Calculated properties

## isolated neutral Os–Pb atom pair, for the lowest-energy unrestricted determinant found
scalar-relativistic Hartree-Fock results
remark: unlike r2SCAN's
net number of unpaired spins at a separation of 0.5 Å: 0.00

## bare RuAl(110) surface, C atom (in C11H22HfN3; bonded to 2 C and Hf, and to Al and Ru of the surface) of reacted HfCp(NMe2)3 (split into C11H22HfN3 (on Al and Ru) and H (on Ru)), surface concentration Γ = 1.00 nm⁻²
r2SCAN on r2SCAN+rVV10 geometries results
remark: other products may be lower
Bader effective charge of carbon in the ground state: -0.57 e
final-state partial charge on C from Bader analysis, including the charge of the core hole: -1.26 e
Bader electrons gained by the adsorbate upon core-hole creation (overestimates the charge transfer): 0.85